Crystal	Symmetry	Case	Theory	Result
SrRh4Sn2	P4_2/mnm, No. 136	119Sn Mössbauer resonance	r²SCAN	δ_IS (Sn, rel. to CaSnO3 or SnO2) 1.71 mm/s; quadrupole splitting ΔE_Q of Sn -1.01 mm/s; electric field gradient V_zz at Sn 12.2 ×10²¹ V/m²; η of the EFG at Sn 0.19
Ce2Ni2Sn	Immm, No. 71	119Sn Mössbauer resonance	r²SCAN	δ_IS (Sn, rel. to CaSnO3 or SnO2) 1.66 mm/s; quadrupole splitting ΔE_Q of Sn 0.40 mm/s; electric field gradient V_zz at Sn -4.54 ×10²¹ V/m²; η of the EFG at Sn 0.65
Au5In4Sn	I4/m, No. 87	119Sn Mössbauer resonance	r²SCAN	δ_IS (Sn, rel. to CaSnO3 or SnO2) 2.35 mm/s
Ni7SnAs2	I4/mmm, No. 139	119Sn Mössbauer resonance	r²SCAN	δ_IS (Sn, rel. to CaSnO3 or SnO2) 1.28 mm/s; quadrupole splitting ΔE_Q of Sn 0.26 mm/s; electric field gradient V_zz at Sn -3.16 ×10²¹ V/m²; η of the EFG at Sn 0.00